Calculations on MoMnIrNi (space group Pmmm, #47) with optB86b-vdW (remark: doubtful) yield an average DOS within approximately ±0.2 eV of the Fermi level of 0.694 states/eV per atom, a ⟨v$_F$⟩ of 3.348 10⁵ m/s, a spin polarization near the Fermi level of -0.17 % and a largest on-site spin moment of 2.236 μ_B.

With DFT (r2SCAN), we obtain for LiO$_8$ (space group Cm, #8) (+3% shear strain between [010] and [100]) an average DOS within approximately ±0.2 eV of the Fermi level of 0.282 states/eV per atom, an E$_{strain}$ of 0.746 meV/atom and a shear stress σ$_s$ of 0.914 GPa.

With WC, we obtain for HfZrCuZn (space group P4mm, #99) (on the lattice of HfZrPdZn) an average DOS within approximately ±0.2 eV of the Fermi level of 1.167 states/eV per atom and a ⟨v$_F$⟩ of 2.017 10⁵ m/s.

Calculations on purple plague (AuAl$_2$) (space group Fm$\bar{3}$m, #225) (-1% biaxial strain in the (111) plane) with SCAN yield an average DOS within approximately ±0.2 eV of the Fermi level of 0.288 states/eV per atom, a ⟨v$_F$⟩ of 11.30 10⁵ m/s, an E$_{strain}$ of 2.609 meV/atom and a half-trace of the in-plane stress tensor (compression negative) of -2.197 GPa.

With rev-vdW-DF2, we obtain for LaAgSb (space group P$\bar{6}$m2, #187) an average DOS within approximately ±0.2 eV of the Fermi level of 0.813 states/eV per atom and a ⟨v$_F$⟩ of 3.228 10⁵ m/s.

With DFT-PBEsol, we obtain for CaF2-type iron disilicide (+3.6% biaxial strain in the (001) plane, other dimensions held) an average DOS within approximately ±0.2 eV of the Fermi level of 0.921 states/eV per atom, a ⟨v$_F$⟩ of 3.869 10⁵ m/s, an E$_{strain}$ of 36.54 meV/atom and a half-trace of the in-plane stress tensor (compression negative) of 11.95 GPa.

With HISS+SOC, we obtain for PdCuZnAl (space group P4mm, #99) an average DOS within approximately ±0.2 eV of the Fermi level of 0.216 states/eV per atom and a ⟨v$_F$⟩ of 12.53 10⁵ m/s.

With TM, we obtain for ReFeB$_2$ (space group Amm2, #38) an average DOS within approximately ±0.2 eV of the Fermi level of 0.552 states/eV per atom, a ⟨v$_F$⟩ of 3.581 10⁵ m/s, a spin polarization near the Fermi level of -33.59 % and a largest on-site spin moment of 1.563 μ_B.